Calculated properties

## the aqueous cleavage of the B-O bond of B(OH)F-OSi(OH)3 (a cluster model of borosilicate glass) by water (helped by NH3), 3 further explicit waters, etchant at 1 mol/L, associative path
r2SCAN-D4/SMD//B3LYP-D4 results
remark: this method missed its lab check
Gibbs free energy of the reactant complex relative to the separated reactants at 25 °C: 5.5 kJ/mol
Gibbs free energy of the first transition state (B-O bond formation) relative to the separated reactants at 25 °C: 12.7 kJ/mol
Gibbs free energy of the first intermediate (adduct) relative to the separated reactants at 25 °C: -8.4 kJ/mol
Gibbs free energy change from the separated reactants to the second intermediate, an adduct, at 25 °C: -37.8 kJ/mol
free energy of the third transition state (B-O bond breaking) with respect to the isolated reactants at 25 °C: 10.4 kJ/mol
Gibbs free energy of the product complex relative to the separated reactants at 25 °C: -14.6 kJ/mol

## reaction Si(OH)F2-OH + H2O (Si–O cleavage, aq), 3 further explicit waters, in pure water, associative path
PBE0-D3(BJ)/SMD//B3LYP-D4 results
remark: this method missed its lab check
Gibbs free energy of the reactant complex relative to the separated reactants at 25 °C: -0.1 kJ/mol
Gibbs free energy of the first intermediate (adduct) relative to the separated reactants at 25 °C: 17.4 kJ/mol
relative Gibbs energy of TS2 (hydrogen transfer, 25 °C, separated reactants as zero): 24.0 kJ/mol
Gibbs free energy change from the separated reactants to the second intermediate, an adduct, at 25 °C: 25.7 kJ/mol
relative Gibbs energy of the third transition state (hydrogen transfer, 25 °C, separated reactants = 0): 23.8 kJ/mol
Gibbs energy of the third reaction intermediate (adduct) minus the summed Gibbs energies of the individual reactants at 25 °C: 18.2 kJ/mol

## the aqueous oxidation of the Ge-Si bond of Ge(SiH3)2(OH)-SiH3 (a cluster model of SiGe) by H2SO5, 3 further explicit waters, etchant at 1 mol/L, its parts already together, one-step oxidation
LC-ωPBE-D3(BJ)/SMD//B3LYP-D4 results
remark: this method missed its lab check
Gibbs free energy of the reactant complex relative to the separated reactants at 25 °C: 8.1 kJ/mol
Gibbs energy barrier ΔG‡ from separated reactants, new Ge-O and Si-O bonds, cleaved Ge-Si and O-O bonds and 2 H transfers, 25 °C: 93.5 kJ/mol
Gibbs free energy of the product complex relative to the separated reactants at 25 °C: -439.1 kJ/mol

## cleavage of Si-O in Si(OH)3-OB(OH)2 (cluster model for borosilicate glass) by HF alongside H3PO4, in water, 3 further explicit waters, etchant at 1 mol/L, its parts already together, associative path
ωB97M-V/SMD//B3LYP-D4 results
remark: this method missed its lab check
Gibbs free energy of the reactant complex relative to the separated reactants at 25 °C: 21.1 kJ/mol
Gibbs free energy of the first transition state (Si-F bond formation and 2 H transfers) relative to the separated reactants at 25 °C: 63.9 kJ/mol
Gibbs free energy of the first intermediate (adduct) relative to the separated reactants at 25 °C: 18.7 kJ/mol
relative Gibbs energy of TS2 (hydrogen transfer, 25 °C, separated reactants as zero): 32.4 kJ/mol
Gibbs free energy change from the separated reactants to the second intermediate, an adduct, at 25 °C: 20.6 kJ/mol
Gibbs energy of the third reaction intermediate (adduct) minus the summed Gibbs energies of the individual reactants at 25 °C: 19.9 kJ/mol

## H3O⁺-mediated Si–O bond hydrolysis in SiF3–OSiH3 (SiO2 cluster model) in aqueous solution, no further explicit waters, etchant at 1 mol/L, associative path
r2SCAN-D4/SMD//B3LYP-D4 results
remark: this method missed its lab check; a structure keeps a stray imaginary mode; with so few waters the separated reactants lie too high, so the etchant seems too reactive
Gibbs free energy of the reactant complex relative to the separated reactants at 25 °C: 29.5 kJ/mol

## SiH(OH)2-H + HO2⁻ reaction (Si–H oxidation in water), 3 further explicit waters, etchant at 1 mol/L, multistep oxidation
DLPNO-CCSD(T)/CBS//B3LYP-D4 plus ωB97M-V/SMD solvation results
remark: this method missed its lab check
Gibbs free energy of the reactant complex relative to the separated reactants at 25 °C: -11.7 kJ/mol
Gibbs free energy of the first transition state (Si-O bond formation) relative to the separated reactants at 25 °C: 23.7 kJ/mol
G(adduct intermediate) − G(separated reactants) at 25 °C: 0.3 kJ/mol
free energy of the second transition state (H–O bond forming, Si–H and O–O bonds breaking, hydrogen transfer) with respect to the isolated reactants at 25 °C: 39.8 kJ/mol
Gibbs free energy of the product complex relative to the separated reactants at 25 °C: -461.2 kJ/mol

## neutral aqueous hydrolysis of WO2(OH)–OWO2OH (a cluster mimicking WO3) at the W–O bond, 3 further explicit waters, in pure water, hydrolysis
r2SCAN-D4/SMD//B3LYP-D4 results
remark: this method missed its lab check; includes the metal's uptake of water; the metal may hold too few waters; forms with a further bridge, which can be much lower, were left out
Gibbs free energy of the reactant complex relative to the separated reactants at 25 °C: -51.1 kJ/mol
Gibbs energy of activation Δ‡G from separated reactants (tungsten–oxygen bond cleavage, T = 25 °C): -18.7 kJ/mol
Gibbs free energy of the product complex relative to the separated reactants at 25 °C: -20.6 kJ/mol

## aqueous Si-Ge scission with OH⁻ as the etching species (Si(OH)3-Ge(SiH3)3 cluster for SiGe), 3 further explicit waters, etchant at 1 mol/L, associative path
PBE0-D3(BJ)/SMD//B3LYP-D4 results
remark: this method missed its lab check
Gibbs free energy of the reactant complex relative to the separated reactants at 25 °C: -23.1 kJ/mol
relative Gibbs energy of TS1 (Si-O bond forming and H transfer, 25 °C, separated reactants taken as zero): 41.7 kJ/mol
Gibbs free energy of the first intermediate (adduct) relative to the separated reactants at 25 °C: 0.5 kJ/mol
Gibbs free energy of the second intermediate (bond cleaved, new group on the central atom) relative to the separated reactants at 25 °C: -65.0 kJ/mol
relative Gibbs energy of the third transition state (hydrogen transfer, 25 °C, separated reactants = 0): -42.0 kJ/mol
Gibbs free energy of the product complex relative to the separated reactants at 25 °C: -75.4 kJ/mol

## B-O bond-breaking reaction of water with the borosilicate glass model B(OH)2-OSi(OH)3 in aqueous solution, 6 further explicit waters, in pure water, associative path
ωB97M-V/C-PCM//B3LYP-D4 results
remark: this method missed its lab check
Gibbs free energy of the reactant complex relative to the separated reactants at 25 °C: 5.9 kJ/mol
Gibbs free energy of the first transition state (B-O bond formation) relative to the separated reactants at 25 °C: 32.6 kJ/mol
Gibbs free energy of the first intermediate (adduct) relative to the separated reactants at 25 °C: 30.2 kJ/mol
Gibbs free energy change from the separated reactants to the second intermediate, an adduct, at 25 °C: 39.4 kJ/mol
relative Gibbs energy of the third transition state (hydrogen transfer, 25 °C, separated reactants = 0): 43.9 kJ/mol
Gibbs energy of the third reaction intermediate (adduct) minus the summed Gibbs energies of the individual reactants at 25 °C: 43.9 kJ/mol

## H3O⁺-mediated Al–N bond hydrolysis in Al(OH)F(H2O)–NHAl(OH)2(H2O) (AlN cluster model) in aqueous solution, 3 further explicit waters, etchant at 1 mol/L, hydrolysis
ωB97M-V/SMD//B3LYP-D4 results
remark: this method missed its lab check; includes the metal's uptake of water; the metal may hold too few waters; forms with a further bridge, which can be much lower, were left out
Gibbs free energy of the reactant complex relative to the separated reactants at 25 °C: -42.6 kJ/mol
TS ΔG relative to infinitely separated reactants, Al-N cleavage and H transfer, 25 °C: 30.9 kJ/mol
Gibbs free energy of the product complex relative to the separated reactants at 25 °C: -93.6 kJ/mol

## aqueous-phase Ge–O bond cleavage by H2O in the Ge(OH)3-OSiH3 model cluster for the oxide of SiGe, 6 further explicit waters, in pure water, associative path
ωB97M-V/C-PCM//B3LYP-D4 results
remark: this method missed its lab check
Gibbs free energy of the reactant complex relative to the separated reactants at 25 °C: 14.5 kJ/mol
Gibbs free energy of the first intermediate (adduct) relative to the separated reactants at 25 °C: 29.5 kJ/mol
Gibbs free energy change from the separated reactants to the second intermediate, an adduct, at 25 °C: 39.8 kJ/mol
relative Gibbs energy of the third transition state (hydrogen transfer, 25 °C, separated reactants = 0): 43.4 kJ/mol
Gibbs energy of the third reaction intermediate (adduct) minus the summed Gibbs energies of the individual reactants at 25 °C: 37.7 kJ/mol
fourth transition-state free energy with respect to infinitely separated reactants (germanium–oxygen bond cleavage, 25 °C): 37.2 kJ/mol

## solution-phase (aqueous) cleavage of Si-O in Si(OH)3-OH by the OH⁻ ion, 2 further explicit waters, etchant at 1 mol/L, associative path
ωB97M-V/C-PCM//B3LYP-D4 results
remark: this method missed its lab check
Gibbs free energy of the reactant complex relative to the separated reactants at 25 °C: -24.5 kJ/mol
Gibbs free energy of the first transition state (Si-O bond formation) relative to the separated reactants at 25 °C: 18.3 kJ/mol
G(adduct intermediate) − G(separated reactants) at 25 °C: -4.0 kJ/mol
relative free energy of TS2 at 25 °C (Si-O cleavage, separated reactants taken as zero): 19.5 kJ/mol
Gibbs free energy of the product complex relative to the separated reactants at 25 °C: -28.0 kJ/mol

## aqueous cleavage of the Si-Si bond of SiF-Si at a corner of a ten-atom cage cut from silicon and capped with H, as on a (111) face (a cluster model of silicon) by water (helped by H3PO4), 3 further explicit waters, etchant at 1 mol/L, associative path
ωB97M-V/SMD//B3LYP-D4 results
remark: this method missed its lab check
Gibbs free energy of the reactant complex relative to the separated reactants at 25 °C: 26.8 kJ/mol
Gibbs free energy of the first transition state (Si-O bond formation) relative to the separated reactants at 25 °C: 91.5 kJ/mol
G(adduct intermediate) − G(separated reactants) at 25 °C: 75.9 kJ/mol
ΔG(TS2) vs. separated reactants (Si–Si cleavage, 2 H transfers, 25 °C): 107.0 kJ/mol
Gibbs free energy of the product complex relative to the separated reactants at 25 °C: -54.5 kJ/mol

## aqueous cleavage of the Si-O bond of Si(CH3)3-OH (a cluster model of a low-k organosilicate) by OH⁻, 3 further explicit waters, etchant at 1 mol/L, associative path
ωB97M-V/SMD//B3LYP-D4 results
remark: this method missed its lab check
Gibbs free energy of the reactant complex relative to the separated reactants at 25 °C: 7.4 kJ/mol
Gibbs free energy of the first transition state (Si-O bond formation) relative to the separated reactants at 25 °C: 73.0 kJ/mol
G(adduct intermediate) − G(separated reactants) at 25 °C: 60.9 kJ/mol
relative free energy of TS2 at 25 °C (Si-O cleavage, separated reactants taken as zero): 75.2 kJ/mol
Gibbs free energy of the product complex relative to the separated reactants at 25 °C: 8.0 kJ/mol

## the aqueous cleavage of the Si-O bond of Si(OH)2F-OH by HF2⁻ with NH4⁺, 3 further explicit waters, etchant at 1 mol/L, its parts already together, associative path
ωB97M-V/SMD//B3LYP-D4 results
remark: this method missed its lab check
Gibbs free energy of the reactant complex relative to the separated reactants at 25 °C: 4.0 kJ/mol
relative Gibbs energy of TS1 (Si-F bond forming and H transfer, 25 °C, separated reactants taken as zero): 29.4 kJ/mol
Gibbs free energy of the first intermediate (adduct) relative to the separated reactants at 25 °C: 7.9 kJ/mol
Gibbs free energy change from the separated reactants to the second intermediate, an adduct, at 25 °C: 20.7 kJ/mol
free energy of the third transition state (Si-O bond breaking) with respect to the isolated reactants at 25 °C: 27.2 kJ/mol
Gibbs free energy of the product complex relative to the separated reactants at 25 °C: -14.8 kJ/mol

## Si–C scission (cluster: Si(OH)3-CH3, model for: low-k OSG, etchant: aq. HF2⁻), 2 further explicit waters, etchant at 1 mol/L, associative path
ωB97M-V/C-PCM//B3LYP-D4 results
remark: this method missed its lab check
Gibbs free energy of the reactant complex relative to the separated reactants at 25 °C: 4.0 kJ/mol
Gibbs free energy of the first transition state (Si-F bond formation) relative to the separated reactants at 25 °C: 56.0 kJ/mol
G(adduct intermediate) − G(separated reactants) at 25 °C: 40.4 kJ/mol
Gibbs free energy of TS2 (Si–C bond cleavage with H transfer) relative to the separated reactants at 25 °C: 154.9 kJ/mol
Gibbs free energy of the product complex relative to the separated reactants at 25 °C: -89.6 kJ/mol

## H2PO4⁻-assisted Si–O hydrolysis step in the aqueous etching of SiO2 (modeled by the Si(OSiH3)3-OH cluster), 3 further explicit waters, etchant at 1 mol/L, associative path
LC-ωPBE-D3(BJ)/SMD//B3LYP-D4 results
remark: this method missed its lab check
Gibbs free energy of the reactant complex relative to the separated reactants at 25 °C: 14.6 kJ/mol
Gibbs free energy of the first transition state (Si-O bond formation) relative to the separated reactants at 25 °C: 56.6 kJ/mol
Gibbs free energy of the first intermediate (adduct) relative to the separated reactants at 25 °C: 50.7 kJ/mol
relative Gibbs energy of TS2 (hydrogen transfer, 25 °C, separated reactants as zero): 53.1 kJ/mol
Gibbs free energy change from the separated reactants to the second intermediate, an adduct, at 25 °C: 52.6 kJ/mol
Gibbs energy of the third reaction intermediate (adduct) minus the summed Gibbs energies of the individual reactants at 25 °C: 51.7 kJ/mol

## wet-etch step in which HCl in water breaks the In-O bond of the In2O3 cluster model In(OH)F(H2O)-OIn(OH)2(H2O), 3 further explicit waters, etchant at 1 mol/L, its parts already together, a path on which the metal first binds the new group
LC-ωPBE-D3(BJ)/SMD//B3LYP-D4 results
remark: this method missed its lab check; includes the metal's uptake of water; the metal may hold too few waters; forms with a further bridge, which can be much lower, were left out
Gibbs free energy of the reactant complex relative to the separated reactants at 25 °C: -102.6 kJ/mol
Gibbs free energy of the first transition state (In-Cl bond formation) relative to the separated reactants at 25 °C: -74.7 kJ/mol
G(intermediate) − G(separated reactants) at 25 °C (bond intact, new non-aqua ligand on the metal): -124.5 kJ/mol
relative free energy of TS2 at 25 °C (In-O cleavage, separated reactants taken as zero): -87.9 kJ/mol
Gibbs free energy of the product complex relative to the separated reactants at 25 °C: -97.4 kJ/mol

## the aqueous cleavage of the Y-O bond of Y(OH)2(H2O)-OSi(OH)3 (a cluster model of a silicate of Y) by H3PO4, 3 further explicit waters, etchant at 1 mol/L, a path on which the metal first binds the new group
ωB97M-V/SMD//B3LYP-D4 results
remark: this method missed its lab check; includes the metal's uptake of water; the metal may hold too few waters; forms with a further bridge, which can be much lower, were left out
Gibbs free energy of the reactant complex relative to the separated reactants at 25 °C: -121.9 kJ/mol
Gibbs free energy of the first transition state (Y-O bond formation) relative to the separated reactants at 25 °C: -104.7 kJ/mol
G(first intermediate) − G(separated reactants) at 25 °C (intermediate with the bond intact and a new non-water group on the metal): -146.1 kJ/mol
Gibbs free energy of TS2 (Y–O bond formation) relative to the separated reactants at 25 °C: -122.3 kJ/mol
G_rel of intermediate 2 after coordination of a new non-water ligand to the metal and before bond cleavage (25 °C, reference: separated reactants): -151.1 kJ/mol

## reaction in which HO2⁻ in water oxidizes the silicon–silicon bond of the Si model cluster Si(SiH3)(OH)2-SiH3, 4 further explicit waters, etchant at 1 mol/L, multistep oxidation
LC-ωPBE-D3(BJ)/SMD//B3LYP-D4 results
remark: this method missed its lab check
Gibbs free energy of the reactant complex relative to the separated reactants at 25 °C: -16.9 kJ/mol
Gibbs free energy of the first transition state (Si-O bond formation) relative to the separated reactants at 25 °C: 20.6 kJ/mol
G(adduct intermediate) − G(separated reactants) at 25 °C: 16.6 kJ/mol
relative Gibbs energy of TS2 at 25 °C (forming Si-O, breaking Si-Si and O-O, transferring H, separated reactants = 0): 38.4 kJ/mol
Gibbs free energy of the product complex relative to the separated reactants at 25 °C: -553.6 kJ/mol

## breaking of the Si-N bond by OH⁻(aq) in SiN_x modeled as the cluster SiF3-N(SiH3)2, 4 further explicit waters, etchant at 1 mol/L, associative path
ωB97M-V/C-PCM//B3LYP-D4 results
remark: this method missed its lab check
Gibbs free energy of the reactant complex relative to the separated reactants at 25 °C: 36.7 kJ/mol
Gibbs free energy of TS2 (2 H transfers) relative to the separated reactants at 25 °C: 1.7 kJ/mol
Gibbs free energy change from the separated reactants to the second intermediate, an adduct, at 25 °C: -83.1 kJ/mol
Gibbs free energy of the third transition state (Si–N cleavage with 2 H transfers) relative to the separated reactants at 25 °C: -0.4 kJ/mol
Gibbs free energy of the product complex relative to the separated reactants at 25 °C: -99.7 kJ/mol

## the aqueous cleavage of the Si-H bond of SiH(SiH3)2-H (a cluster model of silicon) by HF, 4 further explicit waters, etchant at 1 mol/L, associative path
PBE0-D3(BJ)/SMD//B3LYP-D4 results
remark: this method missed its lab check
Gibbs free energy of the reactant complex relative to the separated reactants at 25 °C: 30.4 kJ/mol
G(adduct intermediate) − G(separated reactants) at 25 °C: 77.8 kJ/mol
G_rel of TS2 (Si-H scission, 2 H transfers, T = 25 °C, isolated reactants as zero): 83.0 kJ/mol
Gibbs free energy of the product complex relative to the separated reactants at 25 °C: -10.8 kJ/mol

## aqueous-phase water attack that cleaves the Si-O bond of a low-k carbon-doped oxide model (the Si(CH3)(OH)2-OSiH3 cluster), 1 further explicit water, in pure water, direct path with no adduct
LC-ωPBE-D3(BJ)/SMD//B3LYP-D4 results
remark: this method missed its lab check
Gibbs free energy of the reactant complex relative to the separated reactants at 25 °C: 14.3 kJ/mol
Gibbs energy at 25 °C of the activated complex (forming Si···O, breaking Si···O, transfer of 2 H) minus that of the isolated reactants: 128.3 kJ/mol
Gibbs free energy of the product complex relative to the separated reactants at 25 °C: 31.9 kJ/mol

## aqueous cleavage of the Ga-O bond of Ga(OH)2(H2O)-OZn(OH)(H2O)2 (a cluster model of an oxide of In, Ga, Zn or Sn, such as IGZO or ITO) by acid hydrolysis with H3O⁺, 3 further explicit waters, etchant at 1 mol/L, hydrolysis
ωB97M-V/SMD//B3LYP-D4 results
remark: this method missed its lab check; includes the metal's uptake of water; the metal may hold too few waters; forms with a further bridge, which can be much lower, were left out
Gibbs free energy of the reactant complex relative to the separated reactants at 25 °C: -59.4 kJ/mol
free energy of the activated complex relative to the isolated reactants, new Ga-O bond forming as an old Ga-O bond breaks with H transfer, 25 °C: 7.1 kJ/mol
Gibbs free energy of the product complex relative to the separated reactants at 25 °C: -47.1 kJ/mol